Computed values

Calculations on rhombohedral magnesium hafnate in R3c (wavelength: 1550) with at 1550 nm, r2SCAN carried to HSE06's gap by Miller's rule yield a maximum phase-matched effective nonlinear coefficient at 1550 nm of 1.03 pm/V, a squared phase-matched non-linear coefficient over refractive index cubed at 1550 nm of 0.15 pm²/V², a Kurtz–Perry effective NLO coefficient dKP at a fundamental wavelength of 1550 nm of 1.98 pm/V and a maximum SHG coefficient d for parallel pump and harmonic polarizations at 1550 nm of 4.40 pm/V.